Simulation summary

1. SeF₄ (selenium tetrafluoride) (P2₁), pressure: 1 GPa: SCAN0 calculated lowest direct bandgap 6.799 eV
2. BiCuOTe (bismuth copper oxytelluride) (P4/nmm): DFT-PBEsol volume per atom 19.0 Å³/atom
3. Ba₂Ag₂S₃O (Fmmm): HSEsol near-Fermi-level density of states (DOS, window half-width ≈ 0.4 eV) 0.208 states/eV per atom, highest Γ-point phonon frequency of the simulation cell 385.5 cm-1
4. RbCuSe (I4/mmm): r2SCAN+D3(BJ)-ATM calculated lowest direct bandgap 1.447 eV
5. HfGe₂TiO₈ (Cmm2): PET-OMAD-S (machine-learned potential) volume per atom 10.4 Å³/atom
6. Y2Pt3RhAl2 (P3m1): DFT-r2SCAN E_form -1.18 eV/atom
7. Cd₄SSeTe₂ (P-42m), +6.75% [001]/[100] shear strain: GLLB-SC calculated lowest direct bandgap 1.050 eV
8. CsRbCd₂P₂ (P4mm), -1.6% (001) biaxial strain: DFT-HSE06 calculated lowest direct bandgap 1.174 eV, E_strained − E_unstrained 3.088 meV per atom, average in-plane stress (σxx + σyy)/2 (tensile > 0) -1.067 GPa